{"formula": "Cl-exchanged α-quartz SiO2(0001) (9.7 geminal silanols per nm², 9.7 OH→Cl exchanges per nm²)", "case": "one impact of a neutral 50 eV Ar atom, perpendicular incidence, path 1.93 Å from Cl lying 0.7 Å above the top and 0.54 Å from O lying 1.4 Å below the top, slab temperature 0 K, at the time of largest force on the projectile", "xc": "RPBE on r²SCAN geometries", "remark": "not checked against measurements; one trajectory, not a mean", "E_pot − E_pot(slab at rest, projectile at ∞) [eV]": 20.98}
{"formula": "bare (-111)-oriented monoclinic HfO2 surface", "case": "one impact of a neutral 25 eV He atom, incidence along the surface normal, lateral distance 0.80 Å to the O atom 1.2 Å below the top and 1.59 Å to the Hf atom 1.2 Å below the top, slab temperature 0 K, at peak projectile force", "xc": "r²SCAN+rVV10 on r²SCAN geometries", "remark": "not checked against measurements; one trajectory, not a mean", "E_pot − E_pot(slab at rest, projectile at ∞) [eV]": 16.05}
{"formula": "bare amorphous InGaZnO4", "case": "one impact of a neutral 25 eV H atom, incident along the normal, on a line that passes 0.86 Å from O 2.0 Å below the top and 1.02 Å from Zn 2.0 Å below the top, slab at 0 K, at the moment of the greatest force on the projectile", "xc": "RPBE on r²SCAN geometries", "remark": "not checked against measurements; one trajectory, not a mean; a learned potential made the glass", "E_pot − E_pot(slab at rest, projectile at ∞) [eV]": 3.83}
{"formula": "restructured bare β-Si3N4(0001) surface", "case": "one impact of a neutral 25 eV Ar atom, incidence along the surface normal, lateral distance 0.67 Å to the N atom 0.5 Å below the top and 1.64 Å to the Si atom 0.9 Å below the top, slab temperature 0 K, at peak projectile force", "xc": "RPBE on r²SCAN geometries", "remark": "not checked against measurements; one trajectory, not a mean", "E_pot − E_pot(slab at rest, projectile at ∞) [eV]": 9.17}